First-principles data

When C$_{20}$H$_{24}$N$_4$O$_6$ (space group P$\bar{1}$) is calculated with r2SCAN+rVV10, the E(VB) − E(VB−1) is 0.00 eV. When K2NaBiBr6 (space group P21/c) is calculated with r2SCAN+rVV10, the E(VB) − E(VB−1) is 0.00 eV. We ran r²SCAN on Ca2Al2Hf2O9 (space group Pbcn) and found that its E(VB) − E(VB−1) is 0.00 eV. We ran r2SCAN+rVV10 on C$_7$H$_5$ON (space group P$\bar{1}$) and found that its E(VB) − E(VB−1) is 0.00 eV. When Rb₂ZnGeS₄ (space group Fddd, No. 70) is calculated with r2SCAN+rVV10, the E(VB) − E(VB−1) is 0.00 eV. When C$_2$H$_4$N$_4$O$_2$S$_2$ (space group P2$_1$/c) is calculated with r2SCAN+rVV10, the E(VB) − E(VB−1) is 0.00 eV. When LaYS3 (space group P21/m) is calculated with r²SCAN, the E(VB) − E(VB−1) is 0.08 eV. When monoclinic HoP$_5$O$_{14}$ (space group C2/c) is calculated with r²SCAN, the E(VB) − E(VB−1) is 0.00 eV. When Sn$_2$Nb$_2$O$_7$ pyrochlore is calculated with r²SCAN, the E(VB) − E(VB−1) is 0.00 eV. When Ra$_2$LuO$_3$Cl (space group P4/nmm) is calculated with r²SCAN, the E(VB) − E(VB−1) is 0.00 eV. When LiGaI$_4$ (space group P2$_1$/c) is calculated with r2SCAN+rVV10, the E(VB) − E(VB−1) is 0.00 eV. When Sr$_3$PbBr$_6$Cl$_2$ (space group C2/m) is calculated with r2SCAN+rVV10, the E(VB) − E(VB−1) is 0.41 eV. We ran r²SCAN on RbNa$_6$BiO$_6$ (space group R$\bar{3}$m) and found that its E(VB) − E(VB−1) is 0.00 eV. When Zr$_2$CoRhAs$_2$ (space group Pm) is calculated with r²SCAN, the E(VB) − E(VB−1) is 0.01 eV. When TlBiGeS$_3$ (space group P2$_1$/m) is calculated with r2SCAN+rVV10, the E(VB) − E(VB−1) is 0.49 eV. When ordered Ga$_{0.75}$Al$_{0.25}$Se (space group P6$_3$mc) is calculated with r2SCAN+rVV10, the E(VB) − E(VB−1) is 0.31 eV.